DFT results

| Compound | Space group | System | Theory | N(E) within ~0.4 eV of EF [states/eV per atom] |
|---|---|---|---|---|
| CaCu₂O₃ | Pmmn | H-on-O substitution (4-fold site), 16.7% H substitution | rMS-RPBEl | 0.218 |